Al₁₆Ni₇O₃₂Sn in Cm; r2SCAN+U; net spin moment: 0.04 Bohr magnetons per atom
Cl₂HSc in P6₃/mmc; HSE06; theoretical band gap: 4.15 eV